bilayer of BiTeBr (Te-Bi-Br from the bottom) in AbC CbA stacking, sites lettered from the bottom, anions in capitals | r2SCAN+rVV10 (remark: not checked against measurements) | energy relative to AbC AcB stacking: 81.61 meV per unit cell | interlayer spacing between the facing atomic planes: 3.947 Å | electrostatic potential step (vacuum above minus below): -1573.5 mV
wurtzite GaN (P63mc), Al on Ga's site next to Mn on Ga's site, charge -1, spin 5/2, about C1 symmetry, nucleus: N with 3 Ga at 1.90 to 1.91 Å and 1 Mn at 2.08 Å, 2.08 Å from the atom with the most spin | DD-PBE0 on HSE06 geometries | isotropic ¹⁴N hyperfine coupling a: 1.32 MHz | axial ¹⁴N hyperfine coupling b (A∥ = a + 2b): 0.33 MHz | quadrupole coupling eQVzz/h of ¹⁴N: -1.51 MHz | net spin on the atom (in its Voronoi cell): 0.069 electrons
amorphous oxide with a metal composition of In:Ga:Zn = 2:1:2, In atom (bonded to 6 O at 2.07 to 2.45 Å), defect-free, quenched sample 7 | LAK on r2SCAN geometries (remark: such values missed their lab check, which had only other elements; a learned potential made the glass) | quadrupole coupling C_Q of ¹¹⁵In: -332 MHz
4H-SiC, Be_Si–Cl_C, 4H polytype, charge 0, spin 1/2, on the hexagonal site of C and the quasi-cubic site of Si, about C1 symmetry | PBEsol on HSE06 geometries | net spin on all the Be atoms: 0.00 electrons | net spin on all the C atoms: 0.29 electrons | net spin on all the Cl atoms: 0.02 electrons | net spin on all the Si atoms: 0.68 electrons